SnCaTeO<sub>6</sub> (space group P312, trigonal) (at 600 K) was studied in r2SCAN, where its median speed of the phonons responsible for heat conduction along the hardest heat-flow direction equals 1.6 km/s and its median lifetime of phonons carrying heat along the worst-conducting direction equals 7.2 ps.